DFT results

| Formula | Symmetry | Case | Theory | Result | expt. |
|---|---|---|---|---|---|
| α-quartz silicon(IV) oxide | P3_221, #154 | (0001) facet, slab thickness = 5.5 Å | HSE06@PBE | computed E_gap 5.5 eV | bulk SiO2 (quartz, P3121): band gap 9.0 eV (approximate) |
| arsenic(II) sulfide | P2_12_12_1, #19 | neutral As self-interstitial, 32-atom simulation cell | r²SCAN+D3(BJ) | computed maximum bandgap in the neighbourhood of the Fermi energy 0.594 eV; computed E_LUMO − E_HOMO 0.590 eV | undoped AsS (α-realgar, P21/c): band gap 2.4 eV |